Computed values

formula & method & remark & result \\
\hline
pseudomorphic cobalt on iron (100) & r²SCAN+rVV10 & this method missed its lab check on wetting & first-layer binding energy per atom with respect to isolated gas-phase atoms (positive if bound) 4.94 eV; ΔE$_{bury}$ per atom (first ML beneath one substrate layer) -0.32 eV \\
pseudomorphic vanadium on zinc (0001) & PBEsol & the same calculation in r2SCAN+rVV10 missed its lab check on wetting; the program warned about an electronic state & first-layer binding energy per atom with respect to isolated gas-phase atoms (positive if bound) 4.83 eV \\
pseudomorphic Nb on Mo(110) & PBEsol & the same calculation in r2SCAN+rVV10 missed its lab check on wetting; the program warned about an electronic state & first-layer binding energy per atom with respect to isolated gas-phase atoms (positive if bound) 8.08 eV \\
pseudomorphic cobalt on gold (100) & r²SCAN+rVV10 & this method missed its lab check on wetting & first-layer binding energy per atom with respect to isolated gas-phase atoms (positive if bound) 3.96 eV; ΔE$_{bury}$ per atom (first ML beneath one substrate layer) -0.68 eV \\
pseudomorphic V on Ir(110) & PBEsol & the same calculation in r2SCAN+rVV10 missed its lab check on wetting; the program warned about an electronic state & first-layer binding energy per atom with respect to isolated gas-phase atoms (positive if bound) 7.08 eV \\
pseudomorphic vanadium on tantalum (100) & rev-vdW-DF2 & the same calculation in r2SCAN+rVV10 missed its lab check on wetting; the program warned about an electronic state & first-layer binding energy per atom with respect to isolated gas-phase atoms (positive if bound) 5.52 eV \\
pseudomorphic palladium on gold (100) & r²SCAN+rVV10 & this method missed its lab check on wetting & first-layer binding energy per atom with respect to isolated gas-phase atoms (positive if bound) 4.18 eV; ΔE$_{bury}$ per atom (first ML beneath one substrate layer) -0.49 eV \\
pseudomorphic vanadium on magnesium (0001) & rev-vdW-DF2 & the same calculation in r2SCAN+rVV10 missed its lab check on wetting; the program warned about an electronic state & first-layer binding energy per atom with respect to isolated gas-phase atoms (positive if bound) 3.55 eV \\
pseudomorphic Pb on Zr(0001) & PBEsol & the same calculation in r2SCAN+rVV10 missed its lab check on wetting; the program warned about an electronic state & first-layer binding energy per atom with respect to isolated gas-phase atoms (positive if bound) 4.12 eV \\
pseudomorphic Pb on single-layer WS$_2$ & rev-vdW-DF2 & the same calculation in r2SCAN+rVV10 missed its lab check on wetting; the program warned about an electronic state & first-layer binding energy per atom with respect to isolated gas-phase atoms (positive if bound) 2.63 eV \\
pseudomorphic palladium on platinum (100) & RPBE & the same calculation in r2SCAN+rVV10 missed its lab check on wetting & first-layer binding energy per atom with respect to isolated gas-phase atoms (positive if bound) 3.29 eV; ΔE$_{bury}$ per atom (first ML beneath one substrate layer) 0.14 eV \\
pseudomorphic platinum on aluminum (100) & rev-vdW-DF2 & the same calculation in r2SCAN+rVV10 missed its lab check on wetting; the program warned about an electronic state & first-layer binding energy per atom with respect to isolated gas-phase atoms (positive if bound) 6.98 eV \\
pseudomorphic palladium on hafnium (0001) & RPBE & the same calculation in r2SCAN+rVV10 missed its lab check on wetting; the slab's magnetism may be an artefact & first-layer binding energy per atom with respect to isolated gas-phase atoms (positive if bound) 4.39 eV; ΔE$_{bury}$ per atom (first ML beneath one substrate layer) 0.70 eV \\
pseudomorphic nickel on silver (111) & rev-vdW-DF2 & the same calculation in r2SCAN+rVV10 missed its lab check on wetting; the program warned about an electronic state & first-layer binding energy per atom with respect to isolated gas-phase atoms (positive if bound) 3.77 eV \\
pseudomorphic platinum on iridium (100) & PBEsol & the same calculation in r2SCAN+rVV10 missed its lab check on wetting; the program warned about an electronic state & first-layer binding energy per atom with respect to isolated gas-phase atoms (positive if bound) 6.94 eV \\
pseudomorphic Ni overlayer on bare WC(0001)-W & rev-vdW-DF2 & the same calculation in r2SCAN+rVV10 missed its lab check on wetting; the program warned about an electronic state & first-layer binding energy per atom with respect to isolated gas-phase atoms (positive if bound) 5.20 eV \\
pseudomorphic palladium on rhenium (0001) & r²SCAN+rVV10 & this method missed its lab check on wetting & first-layer binding energy per atom with respect to isolated gas-phase atoms (positive if bound) 5.01 eV; ΔE$_{bury}$ per atom (first ML beneath one substrate layer) 1.11 eV \\
pseudomorphic molybdenum on rhodium (100) & r²SCAN+rVV10 in VASP & this method missed its lab check on wetting & first-layer binding energy per atom with respect to isolated gas-phase atoms (positive if bound) 5.72 eV; ΔE$_{bury}$ per atom (first ML beneath one substrate layer) -0.93 eV \\
pseudomorphic Pt overlayer on bare TiN(111)-Ti & PBEsol & the same calculation in r2SCAN+rVV10 missed its lab check on wetting; the program warned about an electronic state; the slab's magnetism may be an artefact & first-layer binding energy per atom with respect to isolated gas-phase atoms (positive if bound) 7.68 eV \\
pseudomorphic Nb overlayer on bare TiN(111)-Ti & PBEsol & the same calculation in r2SCAN+rVV10 missed its lab check on wetting; the program warned about an electronic state; the slab's magnetism may be an artefact & first-layer binding energy per atom with respect to isolated gas-phase atoms (positive if bound) 7.46 eV \\
pseudomorphically strained Nb thin film on an adsorbate-free ZrN(100) substrate & rev-vdW-DF2 & the same calculation in r2SCAN+rVV10 missed its lab check on wetting; the program warned about an electronic state & first-layer binding energy per atom with respect to isolated gas-phase atoms (positive if bound) 6.24 eV \\
pseudomorphic palladium on iridium (110) & r²SCAN+rVV10 & this method missed its lab check on wetting & first-layer binding energy per atom with respect to isolated gas-phase atoms (positive if bound) 5.07 eV; ΔE$_{bury}$ per atom (first ML beneath one substrate layer) 1.12 eV \\
pseudomorphic V on Al(100) & PBEsol & the same calculation in r2SCAN+rVV10 missed its lab check on wetting; the program warned about an electronic state & first-layer binding energy per atom with respect to isolated gas-phase atoms (positive if bound) 4.99 eV \\
pseudomorphic Ni on fcc Co(111) & rev-vdW-DF2 & the same calculation in r2SCAN+rVV10 missed its lab check on wetting; the program warned about an electronic state & first-layer binding energy per atom with respect to isolated gas-phase atoms (positive if bound) 4.99 eV \\
pseudomorphic Nb on Al(111) & PBEsol & the same calculation in r2SCAN+rVV10 missed its lab check on wetting; the program warned about an electronic state & first-layer binding energy per atom with respect to isolated gas-phase atoms (positive if bound) 7.02 eV \\
pseudomorphic nickel on vanadium (100) & r²SCAN+rVV10 in VASP & this method missed its lab check on wetting; the slab's magnetism may be an artefact & first-layer binding energy per atom with respect to isolated gas-phase atoms (positive if bound) 5.25 eV; ΔE$_{bury}$ per atom (first ML beneath one substrate layer) 0.12 eV \\
pseudomorphic Nb on Fe(100) & rev-vdW-DF2 & the same calculation in r2SCAN+rVV10 missed its lab check on wetting; the program warned about an electronic state & first-layer binding energy per atom with respect to isolated gas-phase atoms (positive if bound) 7.45 eV \\
pseudomorphically strained Co thin film on an adsorbate-free TiC(100) substrate & r²SCAN+rVV10 & this method missed its lab check on wetting & first-layer binding energy per atom with respect to isolated gas-phase atoms (positive if bound) 3.71 eV \\
pseudomorphic Pd on bare TiN(100) & RPBE & the same calculation in r2SCAN+rVV10 missed its lab check on wetting & first-layer binding energy per atom with respect to isolated gas-phase atoms (positive if bound) 2.47 eV \\
pseudomorphic Co on V(100) & r²SCAN+rVV10 & this method missed its lab check on wetting; the slab's magnetism may be an artefact & first-layer binding energy per atom with respect to isolated gas-phase atoms (positive if bound) 5.08 eV; ΔE$_{bury}$ per atom (first ML beneath one substrate layer) -0.07 eV \\
pseudomorphic vanadium on palladium (100) & rev-vdW-DF2 & the same calculation in r2SCAN+rVV10 missed its lab check on wetting; the program warned about an electronic state & first-layer binding energy per atom with respect to isolated gas-phase atoms (positive if bound) 5.15 eV \\
pseudomorphic palladium on the bare (100) face of cubic-phase TaN & r²SCAN+rVV10 & this method missed its lab check on wetting; depends on the slab's thickness, as the crystal is unstable; includes a change of the substrate itself; a soft, vacancy-free slab, unlike the real crystal; the slab's layers can slide, which moves energies by 0.2 eV & first-layer binding energy per atom with respect to isolated gas-phase atoms (positive if bound) 4.28 eV \\